{"compound": "normal As-As bond close to the interface between Al2O3 and the As-terminated In0.5Ga0.5As(001) surface", "system": "1.2 Å below the upper Al2O3/As-terminated In0.5Ga0.5As(001) interface (interface 1), in the In0.5Ga0.5As", "method": "HISS", "remark": "one site in one model; the same calculation in HSE06 missed its lab check", "transition level above valence band of In0.5Ga0.5As (+1/0) [eV]": 0.07}